DFT results

We ran r2SCAN on a neutral vacancy on the Ga sublattice in In₃GaP₄ [P4̄3m, No. 215] (Ga-rich) (remark: ends as P on Ga's site beside a vacancy of P) and found that its E_f is 3.96 eV. We ran r2SCAN on Sr₃Sm₂PuN₆ [C2/m, No. 12] and found that its absolute local spin moment on Pu with SOC included and 4f moments omitted is 2.18 Bohr magnetons and its total spin magnetization (SOC included, 4f moments excluded) is 1.92 μB per formula unit. When SrTaSbO₆ [P3̄1c, No. 163] is calculated with r2SCAN, the polaron effective mass m*_p (electron) is 2.6 m₀. We ran r2SCAN with spin–orbit coupling on NiRhPd14 [Amm2] and found that its orbital magnetic moment of rhodium with spins along the b axis is 0.107 Bohr magnetons and its m_orb(Rh) for M ∥ c is 0.105 Bohr magnetons. When Ti2MnFe [P4/mmm] is calculated with r2SCAN with spin–orbit coupling, the m_orb(Ti) for M ∥ c is -0.014 Bohr magnetons, the m_orb(Mn) for M ∥ c is 0.009 Bohr magnetons, the m_orb(Fe) for M ∥ c is 0.031 Bohr magnetons, the orbital moment of Ti for a-axis magnetisation is -0.015 Bohr magnetons, the orbital moment of Mn for a-axis magnetisation is 0.011 Bohr magnetons and the orbital moment of Fe for a-axis magnetisation is 0.032 Bohr magnetons. We ran r2SCAN on Rb4PuO5 [I4/m] and found that its effective density of states for holes at room temperature is 1.6e+21 cm^-3, its energy separation to the next valence band of the same spin is 0.00 eV and its magnitude of the VBM offset between spin channels is 1.05 eV. When Sc₂CrGa₃ [P6₃/mmc, No. 194] is calculated with r2SCAN with spin–orbit coupling, the m_orb(Cr) for M ∥ c is -0.018 Bohr magnetons and the orbital moment of Cr for a-axis magnetisation is -0.015 Bohr magnetons. We ran r2SCAN on Ba₂GeSi₃O₁₀ [P2₁, No. 4] and found that its rms atomic displacement of barium per Cartesian direction at 298 K is 0.096 Å, its rms atomic displacement of germanium per Cartesian direction at 298 K is 0.080 Å, its rms atomic displacement of silicon per Cartesian direction at 298 K is 0.080 Å and its rms atomic displacement of oxygen per Cartesian direction at 298 K is 0.111 Å. When the Mössbauer hyperfine parameters of 197Au in Rb₄AgAuSb₂ [C2/m, No. 12] is calculated with r2SCAN+rVV10, the gold quadrupole splitting Δ is -5.10 mm/s, the main component V_zz of the EFG tensor at Au is -48.1 ×10²¹ V/m² and the EFG asymmetry parameter η at the Au site is 0.02. We ran r2SCAN on Sr₅Ge₂Bi [I4/mcm, No. 140] and found that its mean atomic volume is 34.4 Å3/atom. When a F substitutional on O in Ba₃Sn₂O₇ [I4/mmm, No. 139] (site 4e at 0 0 0.31, in the growth that favours it most) is calculated with r2SCAN with HSE06 band edges (remark: further charges may be stable), the E_form (E_F at midgap) is -0.61 eV. When Ba2BiInS5 [Cmc21] is calculated with HSE06 with spin–orbit coupling, the 900 K conductivity-to-relaxation-time ratio (undoped) is 2.6e-05 ×10¹⁸ per Ω m s. We ran r2SCAN+rVV10 on Sr₂AgAuAs₂ [P6̄m2, No. 187] and found that its main component V_zz of the EFG tensor at Au is 44.1 ×10²¹ V/m², its EFG asymmetry parameter η at the Au site is 0.00, its Au quadrupolar coupling magnitude is 583 MHz and its highest zero-field quadrupole resonance frequency of the Au nuclei is 291 MHz. We ran r2SCAN+rVV10 on MnInSn₂S₅ [P2₁, No. 4] and found that its effective mass of electrons at an angle of 2° to the crystallographic a axis is 1.6 m₀, its electron effective mass m_e* along the b direction is 4.6 m₀ and its electron effective mass at 2° from the normal to the ab plane is 5.0 m₀. When SiOF₂ [P2₁, No. 4] is calculated with r2SCAN+rVV10, the rms displacement of F along the a axis at 298 K is 0.194 Å, the u_rms(F) along b at 298 K is 0.192 Å and the u_rms of F along c at 298 K is 0.181 Å. We ran r2SCAN with spin–orbit coupling on LaCo₂BC [Cmcm, No. 63] and found that its orbital magnetic moment of boron with spins along the b axis is -0.003 Bohr magnetons and its orbital moment of B for a-axis magnetisation is -0.003 Bohr magnetons. We ran r2SCAN with spin–orbit coupling on TiZn5 [Immm] and found that its magneto-crystalline anisotropy energy density K_MCA is 0.0012 MJ/m³ and its magnetic anisotropy energy (MAE) is 0.0007 meV per magnetic atom. We ran r2SCAN on the Sc₀.₉Al₀.₁O₁.₅/monolayer WSe₂ interface (remark: a learned potential made the glass; this method failed its lab check) and found that its volumetric mass density of the gate dielectric is 3.614 g cm⁻³ and its high-frequency dielectric constant of the insulator is 4.056. We ran r2SCAN with spin–orbit coupling on CoPtGa₂ [P4/mmm, No. 123] and found that its magneto-crystalline anisotropy energy density K_MCA is -0.14 MJ/m³ and its magnetic anisotropy energy (MAE) is -0.045 meV per magnetic atom. When CsTlRuCl₆ [P312, No. 149] is calculated with r2SCAN+rVV10 shifted to the HSE06 gap, the optical constant n at 589 nm is 0.69. We ran r2SCAN on the Mössbauer hyperfine parameters of 197Au in ZrPd₅Au₂ [Pbam, No. 55] and found that its gold quadrupole splitting Δ is -1.03 mm/s, its main component V_zz of the EFG tensor at Au is -9.63 ×10²¹ V/m² and its EFG asymmetry parameter η at the Au site is 0.17. When Li3Zn2Sn4 [P63/mmc] is calculated with HSE06 with spin–orbit coupling, the Seebeck tensor component S_aa at room temperature without doping is 7 uV/K, the Seebeck tensor component S_aa at 600 K without doping is 16 uV/K, the Seebeck tensor component S_aa at 900 K without doping is 25 uV/K, the undoped thermopower at 600 K with ∇T along c is 3 uV/K and the undoped thermopower at 900 K with ∇T along c is 10 uV/K. When a La substitutional on Ba in Ba₂OSe [Pmn2₁, No. 31] (site 2a at 0 0.07 0, in the growth that favours it most) is calculated with r2SCAN+rVV10 with HSE06 band edges (remark: further charges may be stable), the E_f(q = +1, E_F = E_VBM) is -2.05 eV and the E_f(q = 0, E_F = E_VBM) is 0.83 eV. When electrons in the conduction band of Sn₃As₂Te₂S₄ [R3̄m, No. 166] is calculated with r2SCAN with spin–orbit coupling (remark: The undoped crystal's own electrons and holes change the coefficient by 10 μV/K or more up to 10¹⁸ per cm³ at 300 K, up to 10¹⁹ at 600 K and up to 10²⁰ at 900 K, and the second set's often at heavier doping and lower temperature too. Those values, of which some even have their sign reversed, hang on the gap, and on giving electrons and holes the same relaxation time. r2SCAN usually makes a gap too narrow. HSE06 gives these bands a gap of 0.18 eV), the 300 K Seebeck coefficient when doped to 1e+18 carriers per cubic centimeter is 2 uV/K.